* cubic SrCa3O4 in Pm-3m, lutetium at the strontium position (LuSr), 1 out of 4: DD-RSH-CAM calculated gap between filled and empty levels 0.000 eV